Simulation summary

With SG4, we obtain for As_{N} in Ti₂ZnN (titanium zinc nitride) in P6₃/mmc, hexagonal (on 1 of 8 sublattice sites) (remark: doubtful: it includes the strain energy of another functional's geometry) an energy of substitution of 5.28 eV. Calculations on As substituting for Te (site 4 of 8) in Mg3Cd5Te8 in Pm (1 in 16) with r2SCAN+rVV10 (remark: doubtful: it includes the strain energy of another functional's geometry) yield an energy of substitution of 1.86 eV. With r2SCAN+rVV10, we obtain for Cr_{Si} in pyrochlore-type In₂Si₂O₇ (on 1 of 8 sublattice sites) an energy of substitution of 2.71 eV. With HSE06, we obtain for Pb_{In} (6-fold site) in In₂BiSe₄ (indium bismuth selenide) in Imma, orthorhombic (on 1 of 8 sublattice sites) an energy of substitution of -0.33 eV. With PBEsol, we obtain for a vanadium-on-Cd substitution in CdO (cadmium oxide) in Fm-3m, cubic (on 1 of 16 sublattice sites) an energy of substitution of -1.71 eV. Calculations on Bi_{Cd} in CdAs₂ (cadmium arsenide) in I4₁22, tetragonal (on 1 of 8 sublattice sites) with BLYP (remark: doubtful: it includes the strain energy of another functional's geometry) yield an energy of substitution of 1.05 eV. Calculations on Ge_{Cu} in delafossite CuAlO₂ in R-3m, rhombohedral (on 1 of 7 sublattice sites) with PET-OMAD-S (machine-learned potential) yield an energy of substitution of 0.57 eV. With r²SCAN, we obtain for Nb_{Cd} in wurtzite-stannite Cu₂CdSiSe₄ (on 1 of 4 sublattice sites) an energy of substitution of 2.00 eV. Calculations on Cd_{In} in Hf-Pd-In compound Hf₆PdIn₂ in P-62m, hexagonal (on 1 of 6 sublattice sites) with LDA (remark: doubtful: it includes the strain energy of another functional's geometry) yield an energy of substitution of 0.71 eV. With HSE06, we obtain for Si_{O} (3-fold site) in lakargiite (CaZrO₃) (on 1 of 24 sublattice sites) an energy of substitution of 11.09 eV. With PET-MAD-S 1.6 (machine-learned potential), we obtain for Al_{Nb} (site 1 of 2) in NbSe₂ (niobium selenide) in P6₃/mmc, hexagonal (on 1 of 12 sublattice sites) (remark: doubtful: it includes the strain energy of another functional's geometry) an energy of substitution of 1.11 eV. With HSE06, we obtain for I_{Te} in TaSiTe in P4/nmm, tetragonal (on 1 of 8 sublattice sites) (remark: doubtful: it includes the strain energy of another functional's geometry) an energy of substitution of 0.82 eV.